MoN/Ga$_2$AsSb(110) metal-semiconductor junction by r²SCAN -> energy per unit interface area -0.07 J m-2
monoclinic LaC$_2$IO$_6$ (#15), temperature: 300 K by r²SCAN -> phonon thermal conductivity 3.7 W/m-K, lattice thermal conductivity κ$_{pure}$ of isotopically pure material 3.7 W/m-K, lattice thermal conductivity at a crystallite size of 100 nm 2.9 W/m-K, lattice thermal diffusivity (D$_{lat}$) 2.1 mm²/s, anharmonic linewidth/frequency (heat-capacity-weighted, %) 2.1
triclinic Mn$_3$Cr$_3$V$_2$O$_{16}$ (#1) by r2SCAN+U shifted to the HSE06 gap -> 589 nm absorption coefficient due to k-conserving transitions 5.3 per μm
orthorhombic Rb$_3$AuGe$_4$ (#59) by r²SCAN -> electric field gradient V$_{zz}$ at Au -46.6 ×10²¹ V/m², η$_Q$(Au) 0.11, magnitude of e²qQ/h at the Au site 616 MHz, highest zero-field quadrupole resonance frequency of the Au nuclei 309 MHz
1L-BiOBr supported on Hf(0001) by r2SCAN+rVV10 with HSE06 band edges (remark: this method failed a lab check: a barrier's change between two contacts, against spectra) -> n-type Schottky barrier height -0.784 eV
monoclinic KAuPSeS$_2$ (#12) by r2SCAN+rVV10 -> electric field gradient V$_{zz}$ at Au -50.4 ×10²¹ V/m², η$_Q$(Au) 0.12
triclinic CsCr$_4$VSe$_8$ (#2) by r²SCAN -> magnetic moment 1.00 μB per atom
monoclinic Sc$_8$IrSn$_2$ (#12) by r²SCAN -> electric field gradient V$_{zz}$ at Ir 11.7 ×10²¹ V/m², η$_Q$(Ir) 0.06, magnitude of e²qQ/h at the Ir site 230 MHz, highest zero-field quadrupole resonance frequency of the Ir nuclei 115 MHz
CaF2 (Pnma), Sc on Ca's site by r2SCAN with HSE06 band edges -> E$_c$ − ε(-1/-2) 0.15 eV
monoclinic La$_2$Si$_2$O$_7$ (lanthanum pyrosilicate) (#14) by GW (G₀W₀@r2SCAN) -> calculated E$_g$^dir 7.30 eV, calculated energy gap including spin-orbit interaction 7.18 eV, calculated minimum direct band gap with spin-orbit coupling 7.30 eV
monoclinic CrO$_3$ (chromium(VI) oxide) (#14) by r2SCAN+rVV10 -> √⟨u²⟩ per Cartesian component for Cr at 0 K 0.051 Å, √⟨u²⟩ per Cartesian component for O at 0 K 0.075 Å
amorphous As8Se56Te36 by r2SCAN+rVV10 -> ΔE$_{form}$ 0.067 eV per atom
tetragonal Sr$_2$IrPt$_3$Sb$_4$ (#115) by r²SCAN -> electric field gradient V$_{zz}$ at Ir -1.06 ×10²¹ V/m², η$_Q$(Ir) 0.00
rhombohedral ScWN$_3$ (#161), native W interstitial by r2SCAN with HSE06 band edges (remark: further charges may be stable) -> classical hole capture barrier from the configuration coordinate diagram (initial charge +4) 0.57 eV
monoclinic CsCrP$_2$S$_7$ (#5), temperature: 600 K by r²SCAN -> phonon thermal conductivity 0.53 W/m-K, lattice thermal conductivity κ$_{pure}$ of isotopically pure material 0.53 W/m-K, lattice thermal conductivity at a crystallite size of 100 nm 0.52 W/m-K, lattice thermal diffusivity (D$_{lat}$) 0.35 mm²/s, C$_V$ 1.52 MJ/(m³ K), anharmonic linewidth/frequency (heat-capacity-weighted, %) 6.5
hexagonal LaPd$_2$Zn$_3$ (#191) by r²SCAN -> lowest bulk plasmon energy 11.21 eV, hyperbolic bandwidth 0.00 eV
tetragonal Nb$_5$Mo$_4$Pt (#123) by r²SCAN -> electric field gradient V$_{zz}$ at Pt -17.5 ×10²¹ V/m², η$_Q$(Pt) 0.00
HgCrO4 (Cmcm) by r²SCAN -> electric field gradient V$_{zz}$ at Hg -5.96 ×10²¹ V/m², η$_Q$(Hg) 0.77, magnitude of e²qQ/h at the Hg site 55.8 MHz, highest zero-field quadrupole resonance frequency of the Hg nuclei 30.6 MHz
Ba7Al10 (R-3m) by r²SCAN -> volume per atom 30.8 Å^3/atom
ScMnAl5 (P4/mmm) by r²SCAN (remark: With all its spins parallel, the crystal lies 12 meV per spin above this order in r2SCAN, which is far less than in the model. So its spins don't follow the model, and none of these values can be relied on) -> antiferromagnetic transition temperature 385 K, Curie–Weiss temperature -73 K, spin-wave bandwidth 209 meV, maximum magnon velocity v$_{max}$ 43 km s⁻¹
hexagonal perovskite Ba$_5$Ta$_4$O$_{15}$, Nd incorporated on the Ba sublattice, 2d position, fractional coordinates 1/3, 2/3, 0.21, growth conditions that best promote this defect by r2SCAN with HSE06 band edges (remark: further charges may be stable) -> ΔH$_f$ (E$_F$ = E$_{VBM}$ + E$_g$/2) -1.29 eV
monoclinic La$_8$Co$_2$C (#12) by r²SCAN -> electric field gradient V$_{zz}$ at Co -5.75 ×10²¹ V/m², η$_Q$(Co) 0.48, magnitude of e²qQ/h at the Co site 58.4 MHz, highest zero-field quadrupole resonance frequency of the Co nuclei 12.2 MHz, electric field gradient V$_{zz}$ at C 0.35 ×10²¹ V/m², η$_Q$(C) 0.27
trigonal Rb$_2$PdC$_2$ (#164), temperature: 300 K by r²SCAN -> wavenumber below which modes carry 50% of the heat in a polycrystal with 100 nm grains 102 cm-1, wavenumber below which modes carry 90% of the heat in a polycrystal with 100 nm grains 394 cm-1
tetragonal In$_2$BiSb (#115) by r2SCAN+rVV10 -> N(E$_F$) including spin-orbit coupling 0.03 per eV per atom
tetragonal CaAu$_4$Zn$_2$ (#139) by r²SCAN -> electric field gradient V$_{zz}$ at Au 16.0 ×10²¹ V/m², η$_Q$(Au) 0.19
amorphous Sb12Se88 by r2SCAN with HSE06's shift -> calculated Tauc band gap 1.566 eV, refractive index n at λ = 1550 nm 2.718
monoclinic Cs$_3$AuHF (#11), 197Au Mössbauer spectrum by r2SCAN+rVV10 -> Au quadrupole splitting 0.13 mm/s, electric field gradient V$_{zz}$ at Au 1.23 ×10²¹ V/m², η$_Q$(Au) 0.23
tetragonal SrNiN (#123) by r²SCAN -> average Bader volume per Sr atom 18.0 Å^3, average Bader volume per Ni atom 19.2 Å^3, average Bader volume per N atom 14.2 Å^3
monoclinic NaCl$_5$ (#8) by r2SCAN+rVV10 shifted to the HSE06 gap -> reciprocal dispersive power 15
cubic Cd$_3$Al$_2$Si$_3$O$_{12}$ (#230), temperature: 600 K by r²SCAN -> lattice thermal conductivity at a crystallite size of 100 nm 2.7 W/m-K, C$_V$ 3.56 MJ/(m³ K), anharmonic linewidth/frequency (heat-capacity-weighted, %) 3.5, third-order anharmonic force in classically sampled thermal configurations as a percent of the harmonic force 18
(Bi$_{0.2335}$As$_{0.7665}$)$_2$Te$_3$ (#166), random alloy by HSE -> calculated E$_{gap}$ 0.84 eV
orthorhombic Nb$_5$Ga$_{13}$ (#65) by HSE06 + SOC -> intrinsic c-axis thermopower at 300 K 6 uV/K, intrinsic c-axis thermopower at 600 K 12 uV/K, intrinsic c-axis thermopower at 900 K 18 uV/K